Calculated properties

Ba1 Hf2 O6 Sr1 (P4/mmm, #123); MACE-MPA-0 (machine-learned potential); V/N: 14.5 A^3/atom